Calculated properties

compound, system, functional, remark, "energy of the transition state less that on the clean surface, both relative to the gas [eV]"
reaction MoCl* → Mo* + Cl* on Mo(321) precovered with 7.2 Cl per nm², 1.11 nm² surface supercell, rev-vdW-DF2, "this method missed its lab check on clean surfaces' barriers; the barrier may be far too high, as the path may not begin at the reactant's lowest pose; the saddle has no imaginary mode on a rigid slab; the layer rearranges into a higher form than its reference, and a lower one may exist", 2.40